DFT results

* Rb$_2$GeBr$_4$ (P4$_2$/m): r²SCAN formation energy from the elements -1.37 eV/atom
* SrLa$_2$BeN$_3$ (P4/mmm): GGA-PBEsol density 5.90 g/cm3, energy relative to competing phases 98 meV/atom, N(E$_F$) 0.30 per eV per atom
* Er$_3$Pt$_4$ (R-3), carbon in an interstitial position: r²SCAN (remark: 4f moments left out) C binding energy (one added atom) -1.75 eV, V(host + one C atom) − V(host) 8.5 Å3, change in total magnetic moment of the cell on adding one C atom 0.00 μ_B
* B2 CoAl (Pm-3m), (110) surface, slab: large: r²SCAN chlorine adsorption energy calculated with the r²SCAN functional -1.41 eV
* Sc$_4$Ge$_3$Se (Cmcm): r²SCAN formation energy from the elements -1.14 eV/atom
* Ba6Mg2Bi (P-62m), (11-20) surface: RPBE E$_{ads}$(N) from RPBE -1.06 eV
* KOsO$_3$ (Cmmm): r²SCAN average volume per atom 12.6 Å^3/atom
* HfNiAs (P-6m2), ISPIN = 1: r²SCAN calculated band gap 0.00 eV
* Mg2VN3 (P-1): r²SCAN density 4.04 g/cm3, E$_{coh}$ 4.84 eV/atom
* PbNi2V2O8 (R-3): r2SCAN+U formation energy from the elements -1.91 eV/atom
* KH2PO4 (Fdd2): r²SCAN self-trapping energy of the hole polaron 1.71 eV, self-trapped hole level depth 3.77 eV
* MgPd2Sn (I4/mmm): r²SCAN average volume per atom 16.7 Å^3/atom
* AlSiAsO$_6$ (P4$_2$nm): r²SCAN magnetic moment per atom 0.00 Bohr magnetons per atom
* cadmium thiogermanate (Cc): HSE calculated band gap 2.45 eV; vs experiment: band gap 2.49 eV (single crystal, direct, photocurrent quantum yield spectra)
* wurtzite-stannite Cu$_2$CdSiS$_4$: r2SCAN+rVV10 formation energy from the elements -0.64 eV/atom
* Pd$_7$GaAs$_2$ (I4/mmm): r²SCAN density 10.09 g/cm3, energy relative to competing phases 31 meV/atom, E$_{coh}$ 4.16 eV/atom, N(E$_F$) 0.29 per eV per atom
* Ta$_2$Si$_3$As (P4/nmm): r²SCAN average volume per atom 15.7 Å^3/atom
* TlIn2(BO3)3 (P-3c1): r2SCAN+rVV10 magnetic moment per atom 0.00 Bohr magnetons per atom
* HfZrMnFeSi2 (Pmc2_1): r²SCAN average energy of a set of vacancies 2.65 eV
* TaWTcC$_2$N (Amm2): r²SCAN density 13.41 g/cm3, energy relative to competing phases 89 meV/atom, E$_{coh}$ 7.48 eV/atom, N(E$_F$) 0.28 per eV per atom
* Ni7CoOSe15 (P1): r²SCAN magnetic moment per atom 0.00 Bohr magnetons per atom
* lead orthogermanate (P4$_2$/mbc): r²SCAN calculated min. direct gap 2.50 eV, calculated band gap in the presence of spin-orbit coupling 2.40 eV
* LiSm$_2$CuO$_2$Se$_2$ (P-4m2): r²SCAN average volume per atom 17.2 Å^3/atom
* Cs$_2$Rb$_6$K$_6$Si$_4$Te$_3$F$_{24}$ (R-3m): r²SCAN formation energy from the elements -2.98 eV/atom